Computed values

N on O's site in amorphous InGaZnO4, mean over sites by DD-PBE0 (remark: a learned potential made the glass; not checked against measurements, and a related check on crystals missed) -> ΔE$_{rxn}$ of O vacancy filling (½N$_2$ reference, charge 0 → -1, E$_F$ = E$_C$, negative when favored) -0.16 eV, ΔE$_{rxn}$ of O vacancy filling (½N$_2$ reference, charge +2 → -1, E$_F$ = E$_C$, negative when favored) -1.06 eV